DFT results

[rev-vdW-DF2] bare (111)-oriented copper surface, ordered monolayer of the thiol C6HF5S (R-SH → RS* + ½ H2, R = pentafluorophenyl), packing density 2.6 molecules/nm², 1 per supercell (remark: this kind of calculation missed its lab check; without the metal adatoms that real thiolates bind; such tilts were far too large): polar angle of the tail axis measured from the substrate normal = 51 degrees
[rev-vdW-DF2] bare Ru(0001), ordered monolayer of the thiol C12H23F3S (R-SH → RS* + ½ H2, R = 12,12,12-trifluorododecyl), 3.97 molecules per nm², 1 per cell (remark: this kind of calculation missed its lab check; such tilts were far too large): polar angle of the tail axis measured from the substrate normal = 46 degrees
[rev-vdW-DF2] adsorbate-free Cu2O(111), ordered monolayer of the phosphonic acid C4H11O3P (R-PO(OH)2 → RPO3H* + H*, R = butyl, H* on a surface anion), packing density 3.23 molecules/nm², 1 per supercell (remark: this kind of calculation missed its lab check; such tilts were far too large; a non-stoichiometric surface may be more stable; includes a rearrangement of the surface): polar angle of the tail axis measured from the substrate normal = 57 degrees
[rev-vdW-DF2] bare (0001)-oriented cobalt surface, ordered monolayer of the phosphonic acid C4H11O3P (R-PO(OH)2 → RPO3H* + ½ H2, R = butyl), packing density 4.76 molecules/nm², 1 per supercell (remark: this kind of calculation missed its lab check; such tilts were far too large): polar angle of the tail axis measured from the substrate normal = 19 degrees